Calculated properties

According to DFT (PBE), Al substituting for Si (next to 5 Si and 5 W) in TaW3Si8 (Fmmm) (1 in 16) has a substitution energy of 0.22 eV. At the rev-vdW-DF2 level, a (10-10)-oriented surface of AuCuSn2 (P-3m1) (7.5 Å slab) shows an electronic DOS in a window of about ±0.2 eV centered on the Fermi energy of 0.561 states/eV per atom. According to DFT (PBE), a (10-10)-oriented surface of Hf2S (P63/mmc) (8.8 Å slab) has an average nearest-neighbour interatomic distance of 2.579 angstrom, a slab thickness d between the centres of the outermost atoms of 7.572 angstrom and a shortest nearest-neighbor distance of 2.529 angstrom. At the DFT (PBEsol) level, N at the O position (4-fold site) in CdSnO3 (R32) (x_N = 16.7%) shows a net spin magnetic moment per cell of 1 Bohr magnetons and a maximum local spin moment of 0.442 Bohr magnetons. At the rSCAN level, a neutral H interstitial in Na2H (P-3m1) (27-atom host supercell, H-rich regime) (remark: doubtful: it includes the strain energy of another functional's geometry) shows a defect formation enthalpy ΔHf of -0.14 eV. At the HSE06@PBE level, a (010)-oriented surface of ordered ZnS0.5Se0.5 (Pmc21) (13.7 Å slab) shows a conduction band minimum below the vacuum level of 3.77 eV. At the r2SCAN meta-GGA level, AuCu3Sn4 (C2) shows an electronic DOS in a window of about ±0.4 eV centered on the Fermi energy of 0.307 states/eV per atom. According to DFT (PBEsol), a two-dimensional (2D) nanosheet of ScInSb4Se8Br2 has a mixing energy relative to isostructural InSb2Se4Br and ScSb2Se4Br sheets of 8.080 meV atom⁻¹. According to DFT (PBEsol), a (100)-oriented surface of ordered Sn0.5Ge0.5O2 (Cmmm) (12.9 Å slab) has an E_surf of 1.18 J m⁻². According to DFT (PBE), RuRhAgAl (F-43m) has an elastic stiffness constant C44 of 97.29 GPa, a Poisson's ratio from the Hill-averaged bulk and shear moduli of 0.353, a polycrystalline longitudinal sound velocity of 5.218 km s⁻¹, a transverse elastic wave velocity in the polycrystal of 2.486 km s⁻¹ and a θD^el of 339.3 K. According to r2SCAN+rVV10, a neutral Pt-on-Se antisite defect (next to 2 Pt and 1 Sn) in SnPtS2Se2 (Pm) (24-atom supercell) has a theoretical largest energy gap near the Fermi level of 0.860 eV and a theoretical energy gap between occupied and unoccupied states of 0.860 eV. At the LDA (VWN) level, a (100) film of WMoGe2Si2 (about 8 Å thick (on the ordered crystal's own axes), with Hf for the outermost Ge) shows an electronic DOS in a window of about ±0.2 eV centered on the Fermi energy of 0.668 states/eV per atom. According to DFT (PBE), Al at the Sn position (site 2 of 2) in MgZnSn2O6 (R3) (1-in-8 replacement) has a net spin magnetic moment per cell of 0.999 Bohr magnetons and a maximum local spin moment of 0.126 Bohr magnetons. According to DFT (PBE), a two-dimensional (2D) nanosheet of NbSSe (remark: doubtful) has a vacuum work function of 5.35 eV. According to PET-MAD-S 1.6+D3(BJ) (machine-learned potential), In2Ga3AlP6 (C2) has a cell volume per atom of 21.7 Å^3/atom. At the DFT (PBEsol) level, ScGaO3 (R-3) shows a cell volume per atom of 10.8 Å^3/atom. At the SevenNet-0 (machine-learned potential) level, InGaAl10N6P6 (P1) shows a G_Hill of 36.09 GPa, a Young's modulus E in the Hill approximation of 95.96 GPa, a frequency of the highest optical mode at Γ in the computed cell of 554.7 1/cm, an energy of mixing ΔE_mix (reference states: GaAl5N3P3 and InAl5N3P3, both in space group Cm) of -1.020 meV atom⁻¹, a Poisson's ratio from the Hill-averaged bulk and shear moduli of 0.329 and an empirical Vickers hardness estimate of 5.449 GPa. According to revTPSS, a (11-20) surface slab of LaCuO2 (~8 Å thick, outermost La replaced by In) has an IP of 4.99 eV. At the PBE+D3(BJ) level, As substituting for Se in Bi2O2Se (I4/mmm) (1 in 5) (remark: doubtful) shows a net spin magnetic moment per cell of 1 Bohr magnetons and a maximum local spin moment of 0.188 Bohr magnetons. At the PET-OMat-S (machine-learned potential) level, the neutral Ge vacancy (site 2 of 6) in SnSi5Ge6 (P3m1) (48-atom host supercell, chemical potentials taken from the elemental phases) (remark: doubtful: a label or description may not fit the structure that was computed) shows a defect formation enthalpy ΔHf of 0.98 eV. According to r2SCAN meta-GGA, a (001)-oriented surface of monoclinic ZrO2 (P21/c) (10.3 Å slab) has an IP of 7.33 eV. At the DFT (PBEsol) level, Cu substituting for Mg in perovskite KMgF3 (Pm-3m) (25% Cu) shows a net spin magnetic moment per cell of 1 Bohr magnetons and a maximum local spin moment of 0.767 Bohr magnetons. According to r2SCAN meta-GGA, a (010) surface slab of TiMo (around 12 Å thick, {110} surface in the parent cubic setting, substitutional Al on the outermost Ti sites) has an electronic DOS in a window of about ±0.2 eV centered on the Fermi energy of 0.888 states/eV per atom. According to DFT (PBE), a (110) surface slab of LiZnN (~10 Å thick, outermost Li replaced by Cu) has a vacuum work function of 4.59 eV. At the DFT (PBEsol) level, a (11-20)-oriented surface of InGa2As2Sb (P3m1) (6.3 Å slab) shows an IP of 4.84 eV. According to r2SCAN meta-GGA, C at the N position (next to 2 Ge and 2 Hf) in Hf3Ge3N8 (Imm2) (1-in-16 replacement) has a substitution energy of 3.36 eV. At the r2SCAN meta-GGA level, a (100)-oriented surface of C38-type MnAlGe (5.8 Å slab) (remark: doubtful: it includes the strain energy of another functional's geometry) shows an E_surf of 1.42 J m⁻². At the r2SCAN meta-GGA level, a neutral Ti-on-Te antisite defect in a sheet of TiSTe (36-atom simulation cell, biaxially strained in-plane by +1%, relative to the pure elements) (remark: doubtful: it includes the strain energy of another functional's geometry) shows a defect formation enthalpy ΔHf of 2.73 eV. At the r2SCAN meta-GGA level, Pb at the Sc position in YSc2InN4 (I4/mmm) (1-in-8 replacement) shows a substitution energy of 6.63 eV. At the DFT (PBEsol) level, a (110)-oriented surface of LaCu2In (Fm-3m) (7.2 Å slab) shows an electronic DOS in a window of about ±0.2 eV centered on the Fermi energy of 0.636 states/eV per atom. At the r2SCAN meta-GGA level, a (001)-oriented surface of Ba2IrO4 (I4/mmm) (13.1 Å slab) shows a vacuum work function of 2.09 eV. According to DFT (PBE), YScAlInN4 (Pmm2) has a frequency of the highest optical mode at Γ in the computed cell of 623.4 1/cm and a hole eff. mass (directional harmonic avg.) of 0.631 m0.